crystal; system; functional; remark; result
amorphous Al2O3 with 7.2×10¹⁴ OH/cm²; "reaction O-H* + MoO2Cl2 → O-MoO2Cl* + HCl at a full inhibitor layer of acetylacetone (enol) (bound by Hacac + OH* → C5H7O2* + H2O; 3.6 per nm²), less one molecule per cell,, 1.11 nm² supercell"; rev-vdW-DF2//r2SCAN+rVV10; "not checked against measurements; one patch of a glass that a learned potential made; the slab has a lower form"; "ΔE_rxn (separated reactants → adsorbed products) -0.74 eV; energy of the separated products relative to the separated reactants -0.64 eV"
clean (110) facet of Mo; "reaction Mo(CO)6 → Mo(CO)5* + CO* at a full inhibitor layer of methanethiol (bound by MeSH → CH3S* + ½ H2; 7.8 per nm²), less one molecule per cell,, 1.54 nm² supercell"; optB88-vdW//r2SCAN+rVV10; "not checked against measurements; other bonds change too; the inhibitors move aside, over an unknown barrier"; ΔE_rxn (separated reactants → adsorbed products) -0.14 eV
(110)-oriented silicon terminated with one hydrogen per topmost surface atom; reaction Si-H* + MoO2Cl2 → Si-(MoO2Cl2·H)*, 1.25 nm² supercell; r2SCAN+rVV10; not checked against measurements; ΔE_rxn (separated reactants → adsorbed products) -0.55 eV
bare W(110); "reaction MoCl5 → MoCl4* + Cl* at a full inhibitor layer of trimethoxy(propyl)silane (bound by Si(nPr)(OMe)3 → SiC5H13O2* + CH2O* + ½ H2; 2.0 per nm²), 1.48 nm² cell"; optB88-vdW//r2SCAN+rVV10; "not checked against measurements; the reference layer relaxed to a lower form"; ΔE_rxn (separated reactants → adsorbed products) -1.86 eV